{"formula": "Cs4V2S5", "sg": "No. 8", "case": "(010) biaxial strain, ε = -0.8%", "xc": "PBEsol", "net spin moment [μB/atom]": 0.4}
{"formula": "Fe2PCl", "sg": "No. 156", "case": "constrained to the Co2PCl lattice", "xc": "PBE", "net spin moment [μB/atom]": 1.0}
{"formula": "VCl2Br2", "sg": "No. 8", "case": "under 3 GPa pressure", "xc": "PBE+D3(BJ)", "net spin moment [μB/atom]": 0.2}
{"formula": "TiCr2MoN4", "sg": "No. 25", "xc": "PBEsol", "net spin moment [μB/atom]": 0.0}
{"formula": "Co3Pd", "sg": "No. 44", "case": "in the ferromagnetic phase", "xc": "LAK", "net spin moment [μB/atom]": 1.5}
{"formula": "C14 Laves phase TiFe2", "sg": "No. 194", "case": "(0001)-plane biaxial strain: -2.4%, cell clamped out of plane", "xc": "r²SCAN", "remark": "doubtful", "net spin moment [μB/atom]": 0.9}
{"formula": "MnOsPtGa", "sg": "No. 216", "xc": "PBE", "remark": "not the ground state", "net spin moment [μB/atom]": 1.0}
{"formula": "LiGaVS4", "sg": "No. 74", "case": "(100) biaxial strain, ε = +1%", "xc": "PBEsol", "net spin moment [μB/atom]": 0.1}
{"formula": "La2NiAlO6", "sg": "C2/m", "xc": "r²SCAN", "net spin moment [μB/atom]": 0.1}
{"formula": "trimanganese tetraoxide", "sg": "No. 227", "case": "under 8 GPa pressure", "xc": "PBEsol", "net spin moment [μB/atom]": 0.1, "experiment": "Mn3O4 (spinel) at ambient pressure: saturation moment per atom = 0.264 μB"}
{"formula": "Bi2MnGeTe5", "sg": "P3m1", "xc": "LDA (VWN)", "net spin moment [μB/atom]": 0.6}
{"formula": "Mn3BN3", "sg": "No. 123", "xc": "HSE03", "net spin moment [μB/atom]": 1.7}